First-principles data

Q: What does rev-vdW-DF2 give for Cd4SnS4Te [R3m]?
A: The ΔHf is -0.55 eV per atom.

Task: estimate the DFT-HSE06 result for Y3PtCd2 [P-3m1].
Answer: calculated Eg 0.00 eV

Q: What does vdW-DF3-opt1 give for WPt4Ir3 [I4/mmm]?
A: The DOS within ~0.2 eV of EF is 1.029 states/eV per atom.

Task: estimate the DFT-PBEsol result for Pb2MgHgS4 [Pmm2].
Answer: volume 22.5 Å³/atom

Q: What does HISS give for PdAu2InBi [P3m1]?
A: The calculated Eg is 0.00 eV.

Q: What does TASK give for CaPb2Te3 [I4/mmm]?
A: The calculated direct gap Eg,dir is 1.992 eV.

Q: What does DFT-HSE06 give for K2ZrTaC6 [Fm-3m]?
A: The ΔHf is 1.78 eV per atom.

Q: What does DFT-HSE06 give for Mn4AlC2As [P-6m2] (spin-restricted)?
A: The volume is 10.4 Å³/atom.